## amorphous ZrF4, reaction Zr(NMe2)* + 3 F* → Zr vacancy + ZrF3(NMe2)(g) at a top Zr atom (originally bonded to 6 F), 1.39 nm² cell
rev-vdW-DF2//r²SCAN+rVV10 results
remark: not checked against measurements; one site of one small amorphous model
desorption energy of the etching product: 2.76 eV

## BaF₂(111) surface, reaction BaCl* + F* → Ba vacancy + BaFCl(g) at a top Ba atom (originally bonded to 7 F), 1.48 nm² surface cell
ωB97M-V//r²SCAN+rVV10 results
remark: not checked against measurements
desorption energy of the etching product: 6.19 eV

## α-AlF₃(01-12) at the hexacoordinated surface site, reaction Al(NMe3)2* + 3 F* → Al vacancy + AlF3(NMe3)2(g) at a top Al atom (originally bonded to 6 F), 1.92 nm² surface cell
ωB97M-V//r²SCAN+rVV10 results
remark: not checked against measurements; a state may be metastable
desorption energy of the etching product: 3.88 eV

## amorphous SiO₂ with 1.4 free OH groups per square nanometre, reaction Si(OiPr)4* + 4 H* (on O) → Si vacancy holding 4 H + Si(OiPr)4(g) at a top Si atom (originally bonded to 4 O), 1.45 nm² surface cell
RPBE//r²SCAN+rVV10 results
remark: not checked against measurements; a state may be metastable; another Si also takes a fifth neighbour, which the equation doesn't show; one patch of a glass that a learned potential made; the site is in a strained three-membered ring; the surface is metastable, as it has a lower form
desorption energy of the etching product: -0.44 eV

## m-HfO₂(-111) fluorinated to 18.3 F per nm², reaction Hf(Me2amd)* + 3 F* → Hf vacancy + HfF3(Me2amd)(g) (Me2amd = N,N'-dimethylacetamidinate) at a top Hf atom (originally bonded to 6 F; already out on the surface, 6.3 Å from its lattice site), after surface restructuring, in a cell of 1.31 nm²
RPBE//r²SCAN+rVV10 results
remark: not checked against measurements; the surface has many rebuilt forms, and lower ones may exist; the surface is metastable, as it has a lower form
desorption energy of the etching product: -0.06 eV

## SnF4(001), reaction Sn(PEt3)* + 4 F* → Sn vacancy + SnF4(PEt3)(g) at a top Sn atom (originally bonded to 6 F), 1.65 nm² cell
ωB97M-V//r²SCAN+rVV10 results
remark: not checked against measurements; a state may be metastable
desorption energy of the etching product: 5.42 eV

## bare anatase TiO₂(101), reaction Ti(CF3COO)4* + 4 H* (on O) → Ti vacancy holding 4 H + Ti(CF3COO)4(g) at a top Ti atom (originally bonded to 5 O), 1.55 nm² surface cell
HSE06-D3(BJ)//r²SCAN+rVV10 results
remark: not checked against measurements; a state may be metastable; the last uptake includes an O atom's return to its site
desorption energy of the etching product: 4.65 eV

## β-ZrF4(100), reaction Zr(CH3COO)2* + 2 F* → Zr vacancy + ZrF2(CH3COO)2(g) at a top Zr atom (originally bonded to 6 F), 1.54 nm² cell
rev-vdW-DF2//r²SCAN+rVV10 results
remark: not checked against measurements
desorption energy of the etching product: 3.63 eV

## δ-ZnCl₂(100) surface, reaction ZnI* + Cl* → Zn vacancy + ZnClI(g) at a top Zn atom (originally bonded to 4 Cl), 1.82 nm² surface cell
RPBE//r²SCAN+rVV10 results
remark: not checked against measurements
desorption energy of the etching product: 1.08 eV

## LaCl₃(10-10) surface, reaction La(OH)2* + Cl* → La vacancy + LaCl(OH)2(g) at a top La atom (originally bonded to 8 Cl), 1.96 nm² surface cell
ωB97M-V//r²SCAN+rVV10 results
remark: not checked against measurements
desorption energy of the etching product: 5.91 eV

## HfF4(100) with one added HfF4 unit, reaction Hf(NMe2)* + 3 F* → HfF3(NMe2)(g) at the added Hf atom (originally bonded to 6 F), 1.52 nm² cell
HSE06-D3(BJ)//r²SCAN+rVV10 results
remark: not checked against measurements
desorption energy of the etching product: 2.01 eV

## F-terminated α-Al₂O₃(0001) (10.2 F/nm²), reaction Al(Me2amd)3* → Al vacancy + Al(Me2amd)3(g) (Me2amd = N,N'-dimethylacetamidinate) at a top Al atom (originally bonded to 3 F and 3 O), after surface restructuring, in a cell of 1.37 nm²
r²SCAN+rVV10 results
remark: not checked against measurements; a state may be metastable; the surface has many rebuilt forms, and lower ones may exist
desorption energy of the etching product: 5.96 eV